DFT results

A surface Al atom (bonded to 9 Al, and to Si of the adsorbate; 0.2 Å above the adsorbate-free surface's top heavy atom) beside reacted SiCl4 (split into Cl3Si (on Al) and Cl (on Al)) on Al(111) (clean surface) (coverage 0.91 per nm²) was studied in r2SCAN on r2SCAN+rVV10 geometries (remark: other products may be lower), where its Bader charge on Al in the ground state equals 0.55 e and its net Bader charge of the core-ionized aluminum atom, core-hole charge included equals -0.98 e.
The reaction NH2(surface) + 1/2 Cl2(g) → Cl(surface) + 1/2 N2(g) + H2(g) on AlN(0001), with NH2 on three in four of the top Al atoms and NH3 on the rest, after replacing 9.0 NH2 per nm² by Cl (1.00 nm² cell) was studied in HSE06//r2SCAN+rVV10 (remark: not checked against measurements; the polar slab has an unscreened field), where its mean energy of reaction for building up this coverage from zero equals -0.57 eV.
zinc blende AlN with In on 25% of the cation sites (stress-free, one quasi-random Al36In12N48 cell) was studied in r2SCAN+rVV10 (remark: the same calculation in HSE06 missed its lab check), where its computed bandgap energy (counting any defect levels) equals 2.72 eV.
A boron vacancy complexed with a nitrogen vacancy in c-BN (charge +1, spin 1/2, about Cs symmetry, nucleus: N with 3 B at 1.52 Å, with the most spin) was studied in HSE06, where its principal component of A(¹⁴N) with the smallest absolute value equals 22.0 MHz, its intermediate-magnitude principal value of the ¹⁴N hyperfine tensor equals 22.2 MHz, its ¹⁴N hyperfine A-tensor eigenvalue with the largest absolute value equals 124 MHz and its core-polarization contribution to the ¹⁴N isotropic hyperfine coupling constant equals -33.6 MHz.
the aqueous half-reaction [MoO(OH)3(H2O)] + H2O + e⁻ ⇌ [Mo(OH)5(H2O)]⁻ was studied in ωB97M-V/SMD//B3LYP-D4 with no outer waters and a literature proton hydration energy (remark: this method missed its lab check; the method's mean absolute error on like measurements is 0.49 V), where its standard-state reduction potential referenced to SHE equals -0.87 V.
AlMe3 adsorbed on hydroxylated wurtzite ZnO(0001), with 5.6 bridging OH per nm² (coverage 0.92 per nm², reacted: split into AlC2H6 (on O) and CH3 (on Zn), 1 Al-C bond opened) was studied in HSE06-D3//r2SCAN+rVV10 (remark: not checked against measurements; the slab has an unscreened polarization field; counts from the monomer, though the vapour can be largely dimers; other products may be lower), where its adsorption energy with surface reaction, referenced to the gas-phase molecule (exothermic negative) equals -3.47 eV.
One Cl2 molecule in amorphous SiO2 network (at one cell's lowest site, centred 3.02 Å from the nearest atom of the undisturbed glass, closest contact Cl to O 2.52 Å) was studied in PBE0-D3(BJ) on r2SCAN+rVV10 geometries (remark: not checked against measurements; a learned potential made the glass), where its solution energy E_sol (gas-phase reference, negative = bound) equals -0.26 eV.
the gas-phase reaction Mo(CO)5(PMe3) → Mo(CO)4(PMe3) + CO was studied in CCSD(T)//PBE0-D3(BJ), where its bond dissociation energy at 298 K (as an enthalpy) equals 163.4 kJ/mol.
the abstraction SiBr4(g) + SiCl3(g) → SiBr3(g) + SiBrCl3(g) was studied in ωB97M-V//ωB97X-D3(BJ) (remark: this method missed its lab check on activation energies), where its enthalpy of the doublet transition state relative to the separated reactants at 298 K equals 35.7 kJ/mol.
an O vacancy near the interface of SiO2 on Si3N4 (0.4 Å into the amorphous Si3N4 from interface 2, at a site bonded to 2 Si) was studied in HSE06 (remark: one site in one model; the glass itself may hold the carrier; this method missed its lab check), where its thermodynamic transition level ε(+2/0) relative to the valence band maximum of amorphous Si3N4 equals 0.62 eV, its thermodynamic transition level (+2/0), energy below the conduction band minimum of amorphous Si3N4 equals 3.83 eV, its thermodynamic transition level ε(+2/0) relative to the valence band maximum of amorphous SiO2 equals 2.95 eV and its thermodynamic transition level (+2/0), energy below the conduction band minimum of amorphous SiO2 equals 4.52 eV.
Within LAK on r2SCAN geometries, an In atom (bonded to 6 O at 2.10 to 2.26 Å) in melt-quenched amorphous InGaZnO4 (quench rate 3 K/ps) (defect-free, quenched sample 7) (remark: such values missed their lab check, which had only other elements; a learned potential made the glass) is found to have a ¹¹⁵In C_Q of 187 MHz.
Within LAK ΔSCF on r2SCAN geometries, an O atom (neighbours Ga at 1.86 Å (which has 4 O), Ga at 1.92 Å (4 O), Ga at 1.95 Å (3 O); 2.98 Å from the defect) at an O vacancy (charge 0; the missing O was bonded to 2 Ga and 1 Zn; nearest metals Ga at 1.6 Å, Ga at 1.7 Å, Zn at 1.8 Å, Ga at 3.7 Å and Zn at 3.9 Å) in amorphous In-Ga-Zn oxide (In:Ga:Zn = 1:3:2) (remark: not checked against measurements; a learned potential made the glass) is found to have an O 1s binding energy relative to the average for oxygen in the defect-free film of 0.29 eV.
Within r2SCAN+rVV10 with HSE06 band edges, interstitial Si in monoclinic As2Se3 in P21/c (remark: a lower state may be missing; such peaks were too low in GaN) is found to have a photoluminescence peak energy for radiative recombination of a conduction-band electron with the defect in charge state +2 of 0.80 eV.
polar orthorhombic (Pca21) Hf0.5Zr0.5O2 with Ti on 6.25% of the cation sites ((001) film at -2% biaxial strain, one quasi-random Hf15Zr15Ti2O64 cell) was studied in r2SCAN+rVV10, where its average transverse effective charge Z*T of Ti equals 5.20 e, its average transverse effective charge Z*T of Hf equals 5.28 e, its average transverse effective charge Z*T of Zr equals 5.36 e and its average transverse effective charge Z*T of O equals -2.66 e.
Within harmonic transition-state theory on r2SCAN+rVV10//rev-vdW-DF2, the reaction Ti(N(CH3)2)2(Cp)* → Ti(N(CH3)2)2* + (Cp)* on Si-terminated C54-TiSi2(111) (remark: the same calculation in rev-vdW-DF2 missed its lab check on barriers; the surface itself rearranges; the barrier may be too low, as DFT didn't follow the whole path; DFT didn't follow the whole path) is found to have a base-10 logarithm of the per-site reverse rate constant in s⁻¹ at 300 °C and unit coverages of 5.1.
Bromine at the sulfur position in 2H-WS2 (with the pure elements as reservoirs) was studied in HSE06 (remark: not checked against measurements), where its defect formation energy E^f for a mid-gap Fermi level equals 2.06 eV, its q minimizing the formation energy E_f(q) at EF = Eg/2 above the VBM equals 1 e, its E_f(q = +1, EF = E_VBM) equals 1.26 eV and its E_f(q = 0, EF = E_VBM) equals 2.35 eV.
An In atom (bonded to 5 O; 3.88 Å from the defect) at an O vacancy (charge +2; the missing O was bonded to 4 In; nearest metals In at 2.1 Å, In at 2.2 Å, In at 2.9 Å, In at 3.0 Å and In at 3.9 Å) in amorphous In2O3 was studied in r²SCAN (remark: not checked against measurements; a learned potential made the glass; without the cell's charged background, about 0.2 eV higher per unit of positive charge; with the core hole its sign may differ), where its initial-state indium 1s core-electron binding energy minus its mean value in the film without defects equals 0.20 eV and its initial-state chemical shift of the In 1s XPS binding energy from the same atom's defect-free value equals -0.01 eV.
The recoil ejection of O from the surface of W(110), with half a layer of O in threefold hollows (2×1) (kick along the outward normal to the O atom, which has 3 O-W bonds to the surface and is outermost, 1.13 nm² cell at 0 K) was studied in r2SCAN+rVV10 on r2SCAN geometries (remark: the same calculation in r2SCAN missed its lab check on differences between elements' cohesive energies), where its unrelaxed removal energy of neutral O (all atoms fixed) equals 7.50 eV.
Within binary-encounter-Bethe (BEB) theory on Hartree-Fock orbitals with an ωB97M-V threshold, gaseous ZrI2 (name: zirconium diiodide) (remark: not checked against measurements; Hartree-Fock's electronic state may differ from DFT's) is found to have a total electron ionization cross section at 8 eV of 0.121 Å², a total electron ionization cross section at 10 eV of 0.497 Å², a total electron ionization cross section at 12 eV of 2.27 Å², a total electron ionization cross section at 15 eV of 5.62 Å², a total electron ionization cross section at 20 eV of 9.62 Å² and a total electron ionization cross section at 30 eV of 13.6 Å².
ZrO2 with the monoclinic P21/c structure, Cd acceptors on 3.12% of the cation sublattice, O-site vacancies (1.56%) providing charge compensation (stress-free, one quasi-random Zr31CdO63 cell) was studied in r2SCAN+rVV10 (remark: not checked against measurements), where its bulk modulus K (VRH) equals 173 GPa and its shear modulus (Voigt–Reuss–Hill average) equals 88 GPa.
An H atom (neighbours Zn at 1.75 Å (which has 3 O), In at 2.11 Å (5 O), Zn at 2.20 Å (4 O); nearest O at 2.74 and 2.93 Å) at an O vacancy holding one H (charge 0; as H on metal; the missing O was bonded to 1 In and 3 Zn; nearest metals Zn at 1.9 Å, Zn at 2.2 Å, In at 2.2 Å, Zn at 2.4 Å and Zn at 3.2 Å) in amorphous multicomponent oxide with In, Ga and Zn cations in a mole ratio of 2:1:3 was studied in LAK on r2SCAN geometries (remark: a learned potential made the glass; it may ionize in a larger cell; this form is never the stable one in HSE06), where its local s spin magnetization inside the PAW sphere equals 0.003 electrons.
an isolated neutral F–Y atom pair (lowest electronic state found, spin-unrestricted) was studied in scalar-relativistic r2SCAN, where its Nα − Nβ at R = 0.15 Å equals 0.00, its Nα − Nβ at R = 0.2 Å equals 2, its Nα − Nβ at R = 0.25 Å equals 2, its Nα − Nβ at R = 0.8 Å equals 2, its Nα − Nβ at R = 0.9 Å equals 2 and its Nα − Nβ at R = 1 Å equals 2.
Within ωB97M-V//ωB97X-D3(BJ), the gas-phase dissociation PhPO3H2⁻ → Ph⁻ + PO(OH)2 (parent molecule: phenylphosphonic acid) (remark: not checked against measurements; the ion is at best metastable) is found to have a 0 K dissociation energy of 3.21 eV.
Within ωB97M-V//ωB97X-D3(BJ), the gas-phase dissociation MoCpCl(CO)⁻ → MoCp(CO) + Cl⁻ (remark: not checked against measurements; a ground state's spin is unsure) is found to have a 0 K dissociation energy of 2.41 eV.
gaseous In(CF3) (name: (trifluoromethyl)indium) was studied in binary-encounter-Bethe (BEB) theory on Hartree-Fock orbitals with an ωB97M-V threshold (remark: not checked against measurements), where its σ_max (total electron-impact ionization) equals 8.32 Å² and its energy of the electron-impact ionisation cross-section maximum equals 104 eV.
Hf–N bond cleavage in Hf(OH)3-NHHf(OH)3 (a cluster model of an oxidized hafnium nitride surface) by OH⁻ in aqueous solution (3 further explicit waters, etchant at 1 mol/L, hydrolysis) was studied in ωB97M-V/SMD//B3LYP-D4 (remark: this method missed its lab check; includes the metal's uptake of water; the metal may hold too few waters; forms with a further bridge, which can be much lower, were left out), where its free energy of the pre-reaction complex with respect to the isolated reactants at 25 °C equals -181.5 kJ/mol, its transition-state Gibbs energy with respect to the separated reactants (Hf–N scission, 25 °C) equals -133.9 kJ/mol and its product-complex free energy at 25 °C, referenced to the free reactants equals -203.5 kJ/mol.
Within optB88-vdW//rev-vdW-DF2, the surface reaction Al(CH3CH(CH2)CH3)Cl2(ads) → AlCl2(ads) + CH3CH(CH2)CH3(ads) on the Al termination of RuAl(100) (remark: this method puts whole depositions too far uphill) is found to have an energy change of the surface reaction, each species adsorbed on its own of 0.70 eV.
A gold interstitial defect in 3C-SiC in F-43m was studied in HSE06 + a hydrogenic model with r2SCAN's band mass (remark: a lower state may be missing; spin-orbit coupling matters here, and is left out; less sure for a partly filled d or f shell; this method missed its lab check), where its E(+/0) - E_VBM equals 2.19 eV and its E_CBM - E(+/0) equals 0.04 eV.
Within harmonic transition-state theory on RPBE//rev-vdW-DF2, the reaction HCO* → CO* + H* on Sc/Si-terminated ScSi(010) (axes c < a < b) (remark: the program warned about an electronic state) is found to have a log10 kf(200 °C) in s⁻¹ of 9.1, a log10 kf(300 °C) in s⁻¹ of 9.9, a log10 kf(400 °C) in s⁻¹ of 10.4 and a base-10 logarithm of the per-site reverse rate constant in s⁻¹ at 300 °C and unit coverages of 7.5.
Within DD-PBE0, a substitutional fluorine impurity (F_O) in amorphous In-Ga-Zn-O of composition In:Ga:Zn = 1:2:1 (remark: a learned potential made the glass; not checked against measurements; the sites that gave a value needn't be typical) is found to have an O vacancy filling energy standard deviation across sites (½F2 as the source, initial charge 0, final charge +1, Fermi energy at the CBM) of 0.43 eV and an O vacancy filling energy standard deviation across sites (½F2 as the source, initial charge +2, final charge +1, Fermi energy at the CBM) of 0.44 eV.
Within r2SCAN with HSE06 band edges, phosphorus at the oxygen position in anatase TiO2 in I4_1/amd (in the growth that favours it most, with chemical potentials relative to the elements of -0.02 eV for P and -3.69 eV for O) (remark: an unsure finite-size correction; not checked against measurements) is found to have an E_f(q = +7, EF = E_VBM) of -19.99 eV, an E_f(q = +6, EF = E_VBM) of -16.48 eV and a defect formation energy E^f for a mid-gap Fermi level of -7.28 eV.
HfO2 with the monoclinic P21/c structure, Lu acceptors on 6.25% of the cation sublattice, O-site vacancies (1.56%) providing charge compensation (clamped to the polar phase's (001) plane at 0% biaxial strain, in its own lowest orientation, one quasi-random Hf30Lu2O63 cell) was studied in r²SCAN (remark: not checked against measurements), where its shortest pseudocubic lattice parameter equals 5.041 Å, its intermediate pseudocubic lattice constant equals 5.255 Å and its longest pseudocubic lattice constant equals 5.291 Å.